Calculated properties

Cu Σ5(100) twist with B and Y
functional: PBE
excess energy per unit grain boundary area: -0.517 J m⁻²
energy change on solute segregation: -1.38 eV per solute
grain boundary excess volume per unit area: 1.19 Å